r²SCAN run on Zn2HgS2Se in #8 finished: Θ_D (elastic) = 249.4 K